First-principles data

When Ag2AsOF5 (Imm2) (-1% biaxial strain in the (001) plane) is calculated with HSE06, the strong optical absorption onset E_onset at 10 μm⁻¹ is 7.330 eV, the R at 589 nm is 3.375 %, the optical constant n at 589 nm is 1.450, the extinction coefficient k at 589 nm is 0.000, the optical constant n at 193 nm is 1.557 and the extinction coefficient k at 193 nm is 0.074.
When Sr₃PbSn₂O₉ (P3̄m1) (P = 8 GPa) is calculated with CHGNet 0.3.0 (machine-learned potential), the average volume per atom is 13.8 Å³/atom.
When Ca₂PtAu (Amm2) (+1.2% uniaxial deformation along [100]) is calculated with PBEsol, the calculated energy gap is 0.00 eV.
When Ti₃MnPt₁₂ (Im3̄m) is calculated with r²SCAN, the net spin moment is 0.33 μB per atom.
When AuNiF₆ (P3) is calculated with r²SCAN, the net spin moment is 0.16 μB per atom.
When Sn₄Zn₂S₃Se₃ (C2/m) (P = 6 GPa) is calculated with PBEsol, the calculated energy gap is 0.00 eV.
When LuInSe₂ (R3m) is calculated with SCAN (remark: doubtful: it includes the strain energy of another functional's geometry), the E_f is -1.37 eV/atom.
We ran PBEsol on Pb3ZrTi2O9 (P4/mmm) and found that its average volume per atom is 12.8 Å³/atom.
We ran HSE06 on Zn₈SeTe₇ (Fmm2) and found that its calculated energy gap is 2.16 eV.
We ran PBEsol on Ru₄CuAl₅ (P4/mmm) (+1.5% uniaxial deformation along [100]) and found that its N(E) within ~0.2 eV of E_F is 0.612 states/eV per atom, its energy relative to the unstrained structure is 1.648 meV atom⁻¹ and its uniaxial stress (+ tensile, − compressive) is 2.744 GPa.
We ran r²SCAN on ZrIr₂Pd (P4/mmm) and found that its θ_D^el is 391.1 K.
We ran EAM (force field) on Pt₃Cu₂Al (Cmmm) (remark: doubtful: it relaxed to a cell whose proportions differ from the given one's by over 8%) and found that its average volume per atom is 13.6 Å³/atom.
We ran r²SCAN on SnGeSi₇C₃ (Cm) (-4.5% (001) biaxial strain, out-of-plane dimension fixed) and found that its N(E) within ~0.4 eV of E_F is 0.154 states/eV per atom, its energy relative to the unstrained structure is 59.05 meV atom⁻¹ and its mean in-plane stress σ_∥ (positive = tensile) is -14.65 GPa.
We ran PBEsol on TaRhCu₄ (F4̄3m) (remark: without LO-TO splitting) and found that its highest phonon wavenumber at q = 0 (without LO–TO splitting) is 401 cm^-1.
We ran optB88-vdW on TaW₄Ru₄ (I4/mmm) (remark: doubtful: it includes the strain energy of another functional's geometry) and found that its E_f is 0.12 eV/atom.
When YCuSi (P6₃/mmc) is calculated with r²SCAN, the bulk modulus B_0 is 101 GPa.